Simulation summary

As in place of Si at the interface of TiSi(001) on Si(111), 1.95×10¹⁴ per cm²
functional: HSE06
remark: an idealized interface; the same calculation in r2SCAN failed its lab check
shift of the electron barrier (doped less clean): -0.12 eV

Ni₃Sn₄(100) covered by Ta₄AlC₃(0001)
functional: r²SCAN+rVV10
work of separation: 3.37 J/m²
shortest distance across: 2.42 Å
contact potential: 0.48 eV

SrCl₂(110) covered by W₅Si₃(110)
functional: r²SCAN+rVV10
remark: this method failed a lab check: work of separation
work of separation: 0.93 J/m²

Y(101̄0)–1L InSe interface
functional: r²SCAN+rVV10 with HSE06 band edges
remark: the sheet didn't stay whole; this method failed a lab check: a barrier's change between two contacts, against spectra
electron barrier: 1.19 eV
hole barrier: 1.222 eV

Cr₃Si(110) covered by NbGe₂(0001)
functional: r²SCAN+rVV10
work of separation: 4.40 J/m²
shortest distance across: 2.30 Å
contact potential: 0.23 eV

4H-SiC(0001̄) covered by NiAs₂
functional: r²SCAN with HSE06 band edges
remark: this method failed its lab check
electron barrier: 1.32 eV
hole barrier: 1.81 eV

Fm-3m Ag(110) on Ia-3 Lu2O3(110)
functional: r²SCAN+rVV10
shortest distance across: 2.34 Å
interface dipole: 1.35 eV

O-on-As substitutional defect at the interface of In₀.₂₅Ga₀.₇₅As on (001)-oriented GaAs, 1.56×10¹⁴/cm²
functional: HSE06
energy relative to the main interface site (in place of As, in the interior of GaAs): 0.28 eV
energy relative to the main interface site (in place of As, in the first atomic layer of In0.25Ga0.75As): 0.00 eV
energy relative to the main interface site (in place of As, in the interior of In0.25Ga0.75As): -0.04 eV

Cu(100) covered by Ca(OH)₂(0001)
functional: r²SCAN+rVV10
remark: this method missed its lab check
static permittivity of the film's bulk crystal along the normal: 4.34
electronic permittivity of the film's bulk crystal along the normal: 2.49

Ama2 Sr2SnS4(010) on Fd-3m C(110)
functional: r²SCAN+rVV10
shortest distance across: 1.90 Å

LuNbO₄(110) on a SrCaSi(101) substrate
functional: r²SCAN+rVV10 with HSE06 band edges
valence offset (film less substrate): -3.88 eV
conduction offset (film less substrate): 0.48 eV

CdTe(110) on a HgCdTe₂(112) [zincblende (110)] substrate, lattice match 3
functional: r²SCAN+rVV10
remark: not checked against measurements
valence offset (film less substrate): -0.20 eV
conduction offset (film less substrate): 0.68 eV